Calculated properties

DFT-r2SCAN gives the B_{Mg}–Na_{Mg} complex in MgO (charge 0, atom: B with 3 O at 1.40 to 1.43 Å, 2 Mg at 2.43 to 2.44 Å and 1 Na at 2.44 Å, part of the defect) a Bader charge of B (ground state) of 2.36 e.